Formula & Symmetry & System & Theory & Result & observed \\
\hline
Ga2Y2SrO7 & I4/mmm & - & r²SCAN+rVV10 & incompressibility 165 GPa & - \\
marcasite-type ruthenium diarsenide & Pnnm & - & HSE & theoretical minimum direct band gap 1.57 eV; theoretical band-gap energy (incl. SOC) 0.97 eV & optical gap = 0.8 eV (300 K, direct, approximate) \\
Bi2Au3Ag(20-25) surface & R-3m & - & r²SCAN+rVV10 & surface energy γ 0.97 J m⁻² & - \\
Os4ZrY & P63mc & - & r²SCAN & net magnetization 0.00 μB per atom & - \\
Hf30AuSbC15TeBr28 & Cm & - & r²SCAN & net magnetization 0.00 μB per atom & - \\
Zr12Si8SeS3 & Pmmn & - & r²SCAN & atomic volume 17.9 A^3/atom & - \\
MgCaTeSe & P21/m & - & r²SCAN+rVV10 & mass density 4.35 g/cc; formation energy with respect to competing phases 61 meV/atom; cohesive energy of the solid 3.95 eV per atom & - \\
Ti3Al25 & R-3m & (0001) surface & the study of adsorption in HSE06+D4 (starting from r²SCAN's structures) & ΔE_H* (HSE06+D4) 0.21 eV; ΔE_N* (HSE06+D4) -1.39 eV; hydrogen adsorption energy minus nitrogen adsorption energy using HSE06 with the D4 dispersion correction 1.60 eV & - \\
Zn12As7Te2(511) surface & C2/m & - & r²SCAN & vacuum work function 5.36 eV & - \\
TiIn2HgS6 & I41/amd & Ag interstitial defect & r²SCAN+rVV10 & volume occupied by a single inserted Ag atom 0.8 Å³; ΔM_tot of the cell on adding one Ag atom 0.00 μB & - \\
NaBi7Sc8B16O48 & R-3 & - & r²SCANh & enthalpy of formation -2.61 eV per atom & - \\
BiY2LuO7 & Cmcm & - & r²SCAN & theoretical minimum direct band gap 2.04 eV & - \\